HSE run on As dangling bond backed by one As atom, one Ga atom and one In atom near the Al2O3 interface with the As-terminated (001) face of In0.5Ga0.5As, 1.3 Å deep in In0.5Ga0.5As, measured from interface 2, its As-terminated (001) bottom face adjoining Al2O3 (remark: one site in one model; a metastable level; the defect moves or rebonds away from this site; this method failed its lab check on Si and SiC) finished: Fermi level position above the In0.5Ga0.5As VBM where the stable charge state changes between +1 and 0 = 0.00 eV